According to r²SCANh, Rb2PbS2 (space group No. 14) has an energy given off on taking up O2 of 5.25 eV per molecule and a mass that the first step takes up as O2 of 7.2 %.
In the lab, IrSbSe (P213) shows a density of 11.04 g/cm³ (pyrite type, 298 K, ordered, X-ray density). At the HSE06 level, ullmannite-type IrSbSe shows a theoretical least direct gap of 2.08 eV, a density of 11.00 g/cm³ and an energy above competing phases of -132 meV/atom.
At the r2SCAN level, CoNi3 (space group No. 166) shows a volume of 10.6 Å³/atom.
At the r2SCAN level, CaBePH (space group No. 156) shows a volume of 13.5 Å³/atom.
According to r2SCAN, the (100) half-Heusler ZrPdSn surface has a work function of 3.75 eV.
In experiments on BP (F-43m), the cohesive energy is 5.04 eV per atom (heats of formation) and the formation enthalpy is -27.6 kcal/mol (cubic, 298 K). At the the RPA on formation and cohesion (on r²SCAN's orbitals) level, zinc-blende boron monophosphide (space group No. 216) shows a cohesive energy by the RPA of 4.98 eV per atom and a formation energy by the RPA of -0.516 eV per atom.
According to r2SCAN, Ba2O(OH)2 (space group No. 12) has a volume of 15.3 Å³/atom.
At the r²SCAN+rVV10 level, SrBr2·H2O (space group Pnma) shows a theoretical band gap of 5.06 eV.
According to r2SCAN, Y2IrCu (space group No. 11) has a shear modulus of 27 GPa and a Young's modulus of 73 GPa.
At the r2SCAN level, Ba6N3H2Br (space group No. 12) shows a shear modulus of 17 GPa and a Young's modulus of 44 GPa.
At the PBEsol+DMFT at 600 K with a fixed double counting, paramagnetic level, ScTiCo2 (space group No. 225) (double counting: fixed, bands: pbesol, kelvin: 600) shows a paramagnet's gap by DMFT of 0.0 eV, a mass enhancement by DMFT of 1.61, an electronic heat capacity coefficient γ by DMFT, per formula unit of 18.1 mJ/(mol K²), a lasting local moment by DMFT of 0.37 μB and a largest instantaneous local moment along one axis by DMFT of 1.62 μB.
At the r2SCAN level, Y2GaSn (space group No. 11) shows a shear modulus of 49 GPa and a Young's modulus of 120 GPa.